PBEsol gives tetragonal Ca4Mg5Sc (space group P4/mmm, tetragonal) a bulk modulus of 30 GPa.
MACE-MPA-0 (machine-learned potential) gives a neutral As vacancy defect (site 3 of 3) in tetragonal La2RuPt3As4 (space group P-4m2, tetragonal) (30-atom simulation cell, with respect to the elemental phases) a formation energy of 2.81 eV.
r²SCAN+D4 gives a neutral P vacancy defect (site 1 of 7) in rhombohedral InGa4Al2P7 (space group R3m, rhombohedral) (42-atom simulation cell, with respect to the elemental phases) (remark: doubtful: it includes the strain energy of another functional's geometry) a formation energy of 3.70 eV.
GAM predicts that Sn replacing Ga in tetragonal Sc2AgGa (space group P4/mmm, tetragonal) (substituted fraction x = 1/8) (remark: doubtful: it includes the strain energy of another functional's geometry) has a substitution energy of 0.30 eV.
HSE06 predicts that Ca6PdSb2 (space group P-62m) (remark: doubtful: it includes the strain energy of another functional's geometry) has a formation energy of -0.81 eV per atom.
r2SCAN predicts that monoclinic Fe2Ti3O8 (space group C2/m, monoclinic) has a formation energy of -2.71 eV per atom.
r²SCAN+SOC predicts that the tetragonal BaAuIn2Ge(100) surface (space group I4mm, tetragonal) (d_slab = 7.0 Å) has a density of states within about 0.2 eV of the Fermi level of 0.449 states/eV per atom.
HSE06 gives the trigonal PdAuSb2(10-10) surface (space group P-3m1, trigonal) (d_slab = 14.7 Å) a work function of 4.65 eV.
HSE06 gives the monoclinic Cs3IrF6(010) surface (space group C2/m, monoclinic) (d_slab = 12.8 Å) an electron affinity of 1.24 eV.
HSE06 predicts that Si replacing Hg in stannite-type Cu2HgGeS4 (substituted fraction x = 1/4) (remark: doubtful) has a net spin moment of the cell of 0.000 μB.
HSE06 predicts that orthorhombic Zr2TaTiO8 (space group C222, orthorhombic) has a volume of 13.5 Å³ per atom.
rMS-RPBEl gives tetragonal LaAuZn2Ge (space group I4mm, tetragonal) a density of states within about 0.4 eV of the Fermi level of 0.376 states/eV per atom.